rev-vdW-DF2 predicts that the reaction RuH(PF3)3* → Ru(PF3)3* + H* on Ru(0001) has a breaking Ru-H bond distance at the TS of 2.39 Å, an imaginary frequency of the transition state (magnitude, rigid slab) of 44 cm⁻¹, a net adsorbate charge at the transition state from Bader analysis of -0.44 e and a ZPE correction to the forward barrier of -0.03 eV.
r2SCAN meta-GGA gives an H atom (neighbours Ga at 1.71 Å (which has 4 O), In at 2.03 Å (5 O), In at 2.40 Å (5 O); nearest O at 2.49 and 2.50 Å) at interstitial H (charge -1; as H on metal; nearest metals Ga at 1.7 Å, In at 2.0 Å, In at 2.4 Å, In at 3.2 Å and Ga at 3.4 Å) in reduced-density amorphous InGaZnO₄ (ρ = 4.75 g cm⁻³) (remark: such values missed their lab check, which had only other elements; a learned potential made the glass; usually not the lowest form at this charge) a C_Q (e²qQ/h) of ²H of 0.045 MHz and an asymmetry parameter η of the electric field gradient tensor of 0.65.
r2SCAN-D4//ωB97X-D3(BJ) predicts that the gas-phase ion-pair formation e⁻ + CF3C≡CF → C3F3⁺ + F⁻ + e⁻ (parent molecule: tetrafluoropropyne) (remark: not checked against measurements) has a thermochemical threshold at 0 K of 9.50 eV.
r2SCAN + Boltzmann transport with a constant mean free path predicts that YGa6 (P4/nbm) (r2SCAN structure) (remark: this method missed its lab check; the bands' parts of the mean Hall coefficient nearly cancel, so unequal scattering could change even its sign; so anisotropic that a polycrystal's value can lie far from the mean) has an apparent carrier concentration from the magnitude of the mean Hall coefficient at 295 K of 1.87 ×10²² cm⁻³ and a Hall mobility per nm of mean free path at 295 K of 1.29 cm2/V·s.